compound  space group  functional  result
C8H18N2NiS2  Pc  r2SCAN+rVV10  volume 8.7 Å³/atom
La₃Pt₄Sn₄  No. 71  r²SCAN  electrons per atom (filled shells, Sn 5s) 1.4; band centre from the Fermi level (filled shells, Sn 5s) -7.95 eV; electrons per atom (filled shells, Sn 5p) 2.6; band centre from the Fermi level (filled shells, Sn 5p) -3.47 eV
Sc₅Pd₄Cu  No. 123  r²SCAN  plasma frequency 5.52 eV; rms Fermi velocity 5.72 ×10⁵ m/s; resistivity times mean free path 9.63 ×10⁻¹⁶ Ω m²; lowest plasma frequency 4.53 eV; highest plasma frequency 5.95 eV; resistivity times mean free path along best axis 8.40 ×10⁻¹⁶ Ω m²
NaGd₂CuS₄  No. 63  r2SCAN shifted to the HSE06 gap  computed onset above band gap 0.41 eV; onset of direct absorption at 10 per μm 3.31 eV; direct absorption at 589 nm 0.047 per μm; efficiency of an ideal solar cell 0.5 μm thick by direct absorption 11.8 %
Ba2AgAl4Ge3  P-4m2  r²SCAN  resistivity times mean free path along worst axis 97.5 ×10⁻¹⁶ Ω m²
La6FeGa2  P-62m  r²SCAN  plasma frequency 1.59 eV; rms Fermi velocity 2.04 ×10⁵ m/s; resistivity times mean free path 43.6 ×10⁻¹⁶ Ω m²; lowest plasma frequency 1.45 eV; highest plasma frequency 1.84 eV; resistivity times mean free path along best axis 36.8 ×10⁻¹⁶ Ω m²
Sr₂CaGa₄  No. 71  r²SCAN  width of hyperbolic range 0.00 eV; mean interband ε2 from 800 to 2500 nm 20
RbCaInCl4  I4mm  r2SCAN+rVV10  nearest neighbours (Ca–Cl) 2.64 Å; nearest neighbours (In–Cl) 2.81 Å; nearest neighbours (Rb–Cl) 3.13 Å